At the r2SCAN level, a (111) slab of cubic FOY (#216) (remark: may be polar) shows a γ_surf of 1.2 J/m².